Calculations on RhSeI (space group P21/m) with r²SCAN+D3(BJ) yield a calculated smallest valence-to-conduction band gap at the same k-point of 1.000 eV.

With HSEsol, we obtain for the ordered In₀.₅Al₀.₅S (100) surface (space group C2) (15.0 Å thick) a calculated smallest valence-to-conduction band gap at the same k-point of 1.681 eV.

With r²SCAN, we obtain for the CsRbPtC₂ (11-20) surface (space group P3m1) (8.2 Å thick) a calculated smallest valence-to-conduction band gap at the same k-point of 0.815 eV.

Calculations on the (110) surface of Ag2ZnGeS4 (space group Pmn21) (10.2 Å film) with HSE03 yield a calculated smallest valence-to-conduction band gap at the same k-point of 2.362 eV. Measurements on bulk Ag2ZnGeS4 (tetragonal, I-42m) find a band gap of 2.5 eV.

Calculations on the LaYCu₂O₄ (11-20) surface (space group P-3m1) (3.7 Å thick) with vdW-DF3-opt2 yield a calculated smallest valence-to-conduction band gap at the same k-point of 2.272 eV.

Calculations on the Ra₂PdO₃ (010) surface (space group Immm) (8.2 Å thick) with HSE yield a calculated smallest valence-to-conduction band gap at the same k-point of 1.931 eV.

Calculations on CaF₂ (space group Fm-3m) with r²SCAN+D4 yield a calculated smallest valence-to-conduction band gap at the same k-point of 8.329 eV. Experimentally, it has a smallest direct gap of 11.7 eV (fluorite, single crystal, Γ15-Γ1 interband transition, above exciton peak, reflection spectra).

With r²SCAN, we obtain for the (110) surface of Zn2CdS3 (space group Cmc21) (11.7 Å film) a calculated smallest valence-to-conduction band gap at the same k-point of 2.614 eV.